DFT results

interstitial H near the orthorhombic Hf₀.₅Zr₀.₅O₂(100)/amorphous Al₂O₃ interface, d = 1.4 Å from interface 1 into a-Al₂O₃, bonding: 1 O (q = +1), 1 Hf + 1 Zr (q = -1) by HSE06 hybrid DFT (remark: one site in one model; a metastable level; the H stays a proton, with its electrons on the stack's own atoms; its depth differs with its charge; this method missed its lab check) => vertical level for charge 0 → +1 above the VBM of orthorhombic Hf₀.₅Zr₀.₅O₂ 4.08 eV, relaxation energy after the vertical transition from charge 0 to +1 1.16 eV, offset ΔQ of the potential energy minima in the configuration coordinate diagram, +1/0 4.2 amu^½ Å